Simulation summary

Calculations on the reaction Si-O + H2O → Si-OH + H-O of one molecule with one Si-O bond in organosilicate glass (SiCOH) with one methyl group to three Si (modelled as Si30C10O55H30) (at one 1.64 Å bond picked for a low transition state, with the attacked Si bonded to 3 O and 1 C, and the leaving O to 2 Si at an angle of 124° to the bond) with PBE0-D3(BJ) on r2SCAN+rVV10 geometries (remark: not checked against measurements; the glass is a bond-switching model) yield an energy of the molecule beside the bond before it reacts (relative to the free gas and the empty glass) of -0.47 eV.

With PBE0-D3(BJ) on r2SCAN+rVV10 geometries, we obtain for the reaction P-O + HCl → P-Cl + H-O of one molecule with one P-O bond in PSG with a cation fraction P/(P + Si) of 1/9 (model Si32P4O74) (single representative site, bond length 1.57 Å, bond angle 134° at the leaving O, nearest neighbors 4 O for the attacked P and 1 P and 1 Si for the leaving O) (remark: not checked against measurements; the glass is a bond-switching model) an energy of the molecule beside the bond before it reacts (relative to the free gas and the empty glass) of -0.41 eV.

Calculations on the reaction Zr-O + H2O → Zr-OH + H-O of one molecule with one Zr-O bond in ZrO2 glass (for one representative 2.02 Å Zr–O bond, attacked Zr coordinated by 7 O, leaving O by 3 Zr, at 107° and 145° to the breaking bond) with r2SCAN+rVV10 (remark: not checked against measurements; a learned potential made the glass; other bonds change too; the search is unsure in glasses with a metal) yield an energy of the molecule beside the bond before it reacts (relative to the free gas and the empty glass) of 0.49 eV.

Calculations on the reaction Si-N + H2O → Si-OH + H-N of one molecule with one Si-N bond in amorphous SiBCN with 8% H (modelled as Si28B24N54C8H10) (at one 1.71 Å bond picked as typical, with the attacked Si bonded to 3 N and 1 C, and the leaving N to 1 H and 2 Si at angles of 114° and 128° to the bond) with r2SCAN+rVV10 (remark: not checked against measurements; the glass is a bond-switching model; this glass's gap and easiest reactions may be those of defects) yield an energy of the molecule beside the bond before it reacts (relative to the free gas and the empty glass) of -0.69 eV.